Calculated properties

When NiZn2Ta2O8 in C2/c, #15 is calculated with PBE+U, the lattice constant a is 19.23 Å, the lattice constant b is 5.916 Å, the lattice constant c is 5.268 Å and the β of the conventional cell is 90.20 °.

When CaSrO4 in I422, #97 (+3% [001] uniaxial strain) is calculated with PBEsol, the lattice constant a is 4.833 Å, the lattice constant c is 6.496 Å, the density is 4.197 g/cm³, the mean distance to the nearest neighbour is 1.842 Å, the shortest distance from O to its first shell of neighbours is 1.490 Å and the longest distance from O to its first shell of neighbours is 1.490 Å.